bond scission of adsorbed CH3NH that gives CH3* and NH* on the Si-terminated (10-12) surface of NbSi2 | r2SCAN+rVV10//rev-vdW-DF2 (remark: the same calculation in rev-vdW-DF2 missed its lab check; the surface itself rearranges) | barrier height from the adsorbed reactant to the transition state: 2.40 eV
the reaction CH2OH* → CH2* + OH* on Rh(111) | RPBE//rev-vdW-DF2 | barrier height from the adsorbed reactant to the transition state: 1.05 eV